{"formula": "amorphous-phase InGaZnO₄", "case": "O atom (bonded to 3 Ga; 2.64 Å from the defect) at an O vacancy (charge +2; the missing O was bonded to 1 In, 2 Ga and 1 Zn; nearest metals Ga at 2.3 Å, In at 2.4 Å, Ga at 2.5 Å, Ga at 2.8 Å and Zn at 2.9 Å)", "xc": "LAK on r2SCAN geometries", "remark": "such values missed their lab check; a learned potential made the glass", "quadrupole coupling C_Q of ¹⁷O [MHz]": 5.57}